* ScGe2 (scandium digermanide) (Cmcm, No. 63): PBEsol atomic volume 17.8 A^3/atom
* CoGeSi (Pnma, No. 62): PET-OMat-S (machine-learned potential) atomic volume 13.8 A^3/atom
* Li5OP (P4/mmm, No. 123): PBEsol atomic volume 11.0 A^3/atom
* CSi8Sn (R3m, No. 160): PET-OMat-S (machine-learned potential) atomic volume 19.6 A^3/atom
* CaRhC (P42/mmc): PBEsol atomic volume 16.2 A^3/atom
* Ru4Ta3Ti (I4/mmm, No. 139): PET-OMat-S (machine-learned potential) atomic volume 15.7 A^3/atom
* Hg3ZnS2Te2 (P3m1), +2.4% biaxial strain in the (0001) plane: SevenNet-l3i5+D3(BJ) (machine-learned potential) atomic volume 29.3 A^3/atom
* As4Sn3 (P-43m, No. 215), at 2 GPa: r²SCAN atomic volume 26.9 A^3/atom
* C3Si4Sn5 (Pm, No. 6): PET-OMat-S (machine-learned potential) atomic volume 20.6 A^3/atom
* ordered Mg0.5Zn0.5Se (I-42d, No. 122): MACE-MPA-0 (machine-learned potential) atomic volume 25.4 A^3/atom
* Al3Zr2 (Fdd2, No. 43), (001)-plane biaxial strain: -2%: PET-MAD-S 1.6 (machine-learned potential) atomic volume 18.1 A^3/atom
* C6Ge6Si3Sn (Pm, No. 6): PBEsol atomic volume 14.0 A^3/atom